Simulation summary

europium iridium silicide (EuIr4Si3) (P4/mmm) / PBE / crystallographic density Dx 12.74 g/cm3 / energy relative to competing phases 7 meV atom⁻¹ / cohesive energy (E_coh) 6.43 eV atom⁻¹ / electronic density of states at the Fermi level N(EF) 0.55 per eV per atom
Ba2Ru3In intermetallic (R-3m) / r2SCAN / crystallographic density Dx 8.63 g/cm3 / cohesive energy (E_coh) 3.96 eV atom⁻¹ / electronic density of states at the Fermi level N(EF) 0.671 per eV per atom
BaSr3SiI4 (C2/m) / r2SCAN+rVV10 / crystallographic density Dx 4.14 g/cm3 / energy relative to competing phases 47 meV atom⁻¹ / cohesive energy (E_coh) 3.57 eV atom⁻¹
barium manganese scandium oxide (Ba2MnScO5) (Pmc2_1) / r2SCAN+U / crystallographic density Dx 5.64 g/cm3
potassium manganese selenide (K2MnSe2) (Ibam) / r2SCAN / crystallographic density Dx 3.22 g/cm3 / energy relative to competing phases -39 meV atom⁻¹ / cohesive energy (E_coh) 3.30 eV atom⁻¹
MoO3 (molybdenum trioxide) (Pm-3m) / r2SCAN+U / crystallographic density Dx 4.39 g/cm3 / energy relative to competing phases 112 meV atom⁻¹ [expt.: MoO3 (molybdite, Pnma): density = 4.72 g/cm³]
C3Na2O9Tl4 (Cm) / r2SCAN / crystallographic density Dx 5.79 g/cm3 / energy relative to competing phases 36 meV atom⁻¹ / cohesive energy (E_coh) 4.68 eV atom⁻¹
titanium bismuth antimonide (Ti5BiSb4) (P-3m1) / r2SCAN / crystallographic density Dx 6.93 g/cm3 / energy relative to competing phases 12 meV atom⁻¹ / cohesive energy (E_coh) 4.08 eV atom⁻¹ / electronic density of states at the Fermi level N(EF) 0.77 per eV per atom
CoBeAl intermetallic (I4mm) / r2SCAN / crystallographic density Dx 5.04 g/cm3 / cohesive energy (E_coh) 4.36 eV atom⁻¹ / electronic density of states at the Fermi level N(EF) 0.321 per eV per atom
Eu2SiSe4 (I-42d) / r2SCAN+rVV10 / crystallographic density Dx 4.91 g/cm3 / energy relative to competing phases 86 meV atom⁻¹ / cohesive energy (E_coh) 4.40 eV atom⁻¹
CsLuO8Rb2Ta2 (P-3m1) / r2SCAN / crystallographic density Dx 6.03 g/cm3 / energy relative to competing phases 17 meV atom⁻¹ / cohesive energy (E_coh) 6.10 eV atom⁻¹
manganese rhenium chloride (MnReCl6) (P312) / r2SCAN+U / crystallographic density Dx 3.58 g/cm3 / energy relative to competing phases -32 meV atom⁻¹
BaNi2Ga2 intermetallic (I4/mmm) / r2SCAN / crystallographic density Dx 6.44 g/cm3 / cohesive energy (E_coh) 3.76 eV atom⁻¹ / electronic density of states at the Fermi level N(EF) 0.62 per eV per atom
Sm5CuBi3 (P63/mcm) / r2SCAN / crystallographic density Dx 9.44 g/cm3 / energy relative to competing phases 30 meV atom⁻¹ / electronic density of states at the Fermi level N(EF) 0.89 per eV per atom
lithium germanide (Li7Ge2) (Cmmm) / PBE / crystallographic density Dx 2.36 g/cm3 / energy relative to competing phases 13 meV atom⁻¹ / cohesive energy (E_coh) 2.41 eV atom⁻¹ / electronic density of states at the Fermi level N(EF) 0.13 per eV per atom [expt.: density = 2.25 g/cm³]
cesium indium sulfide (CsIn5S8) (C2/m) / r2SCAN / crystallographic density Dx 4.68 g/cm3 / energy relative to competing phases 1 meV atom⁻¹ / cohesive energy (E_coh) 3.49 eV atom⁻¹
Lu3Rb2S4Sb (R-3m) / r2SCAN / crystallographic density Dx 5.88 g/cm3 / energy relative to competing phases 25 meV atom⁻¹ / cohesive energy (E_coh) 4.79 eV atom⁻¹
cesium copper oxide (CsCuO2) (Cmcm) / PBE / crystallographic density Dx 4.14 g/cm3 / energy relative to competing phases -139 meV atom⁻¹ / cohesive energy (E_coh) 3.62 eV atom⁻¹
cesium sodium antimonide (CsNa2Sb) (Pmmn) / r2SCAN+rVV10 / crystallographic density Dx 3.28 g/cm3 / energy relative to competing phases 5 meV atom⁻¹ / cohesive energy (E_coh) 2.02 eV atom⁻¹
gadolinium gallium bromide (Gd3GaBr3) (Pm-3m) / r2SCAN / crystallographic density Dx 6.46 g/cm3 / energy relative to competing phases 23 meV atom⁻¹ / cohesive energy (E_coh) 4.15 eV atom⁻¹ / electronic density of states at the Fermi level N(EF) 0.29 per eV per atom
Rh4SbTe7 (R3) / r2SCAN / crystallographic density Dx 8.68 g/cm3 / energy relative to competing phases 31 meV atom⁻¹ / cohesive energy (E_coh) 3.80 eV atom⁻¹ / electronic density of states at the Fermi level N(EF) 0.64 per eV per atom
BP3W5 (P6_3/mcm) / PBE / crystallographic density Dx 13.89 g/cm3 / energy relative to competing phases 298 meV atom⁻¹ / cohesive energy (E_coh) 6.59 eV atom⁻¹ / electronic density of states at the Fermi level N(EF) 0.61 per eV per atom
zirconium copper silicide (Zr5CuSi3) (P6_3/mcm) / r2SCAN / crystallographic density Dx 6.13 g/cm3 / energy relative to competing phases 93 meV atom⁻¹ / cohesive energy (E_coh) 5.86 eV atom⁻¹ / electronic density of states at the Fermi level N(EF) 0.57 per eV per atom
LiZn2InSe4 (I-4) / r2SCAN / crystallographic density Dx 4.86 g/cm3 / energy relative to competing phases 6 meV atom⁻¹ / cohesive energy (E_coh) 3.07 eV atom⁻¹